Calculated properties

In3AsS3 [P21/m] by DFT-PBEsol => computed bandgap energy 0.00 eV
Rh2TiGe [Fm-3m, #225] by hybrid DFT (HSE06) => computed bandgap energy 0.00 eV
NaBeP [P63/mmc, #194] by revTPSS => computed bandgap energy 1.52 eV
Cu2GeSe3 [Cmc21, #36], biaxially strained by -1% in the (010) plane by N12-SX => computed bandgap energy 0.93 eV; vs measured: unstrained Cu2GeSe3 (Imm2): band gap 0.78 eV (direct)
HfNiGe [Pnma, #62] by DFT (r2SCAN) => computed bandgap energy 0.00 eV
HfWAg [P4/nmm, #129] by DFT (LDA) => computed bandgap energy 0.00 eV
La2YBiTe2 [Imm2, #44], +2.4% [001] uniaxial strain, lateral dimensions fixed by hybrid DFT (HSE06) => computed bandgap energy 0.00 eV
Co4RuAl3 [P4mm] by MS1 => computed bandgap energy 0.00 eV